Simulation summary

Calculations on In_Ta in a-Ta₅₀Si₂₀N₃₀ (averaged over sites) with DFT (r2SCAN) (remark: not checked against measurements; a learned potential made the glass; sites were chosen for an easy hop of the host's atom) yield an energy gained on bringing a Ta vacancy from far away to a neighbouring site of 0.57 eV.

Calculations on Ag_Ta in a-TaB₂ (averaged over sites) with DFT (r2SCAN) (remark: not checked against measurements; a learned potential made the glass; only 2 sites gave a value; sites were chosen for an easy hop of the host's atom) yield an energy gained on bringing a Ta vacancy from far away to a neighbouring site of 0.26 eV.

With DFT (r2SCAN), we obtain for Ge on Ta's site in amorphous Ta50N32O18 (mean over sites) (remark: not checked against measurements; a learned potential made the glass; some hops differ from the host atom's; only 2 sites gave a value; sites were chosen for an easy hop of the host's atom) an energy gained on bringing a Ta vacancy from far away to a neighbouring site of -0.22 eV and an activation energy of the vacancy hop relative to that of Ta itself (difference in barriers minus vacancy binding) of -0.02 eV.

With DFT (r2SCAN), we obtain for P_Ta in a-Ir₄₅Ta₅₅ (averaged over sites) (remark: not checked against measurements; a learned potential made the glass; only 1 site gave a value; sites were chosen for an easy hop of the host's atom) an energy gained on bringing a Ta vacancy from far away to a neighbouring site of -0.59 eV.